First-principles data

1. KCaClBr2 (space group Cmcm), (100) surface, 8.4 Å film: DFT-HSE06 theoretical band gap 4.72 eV